MoTa3, film with its surfaces parallel to the (100) planes, approx. thickness: 9 Å, orientation: {110} (parent cubic basis) by DFT (PBEsol) => lattice constant a 4.547 Å, lattice constant b 6.518 Å, mean distance to the nearest neighbour 2.702 Å, height between the outermost atoms 6.701 Å
tetragonal In5Ru4La9 in I4/mmm, tetragonal, neutral Ru interstitial (Ru_i), periodic cell with 36 atoms by HSE06 hybrid DFT => density of states within about 0.4 eV of the Fermi level 0.515 states/eV per atom
tetragonal Zn4CuSc5 in P4/mmm, tetragonal by PET-MAD-S 1.6 (machine-learned potential) => elastic constant C44 51.53 GPa, Poisson's ratio (Hill average) 0.260, longitudinal speed of sound in a polycrystal 5.067 km/s, transverse speed of sound in a polycrystal 2.885 km/s, elastic Debye temperature 362.2 K
MgSc3In2, (110) film, about 8 Å thick by HSE06 hybrid DFT => calculated band gap 0.00 eV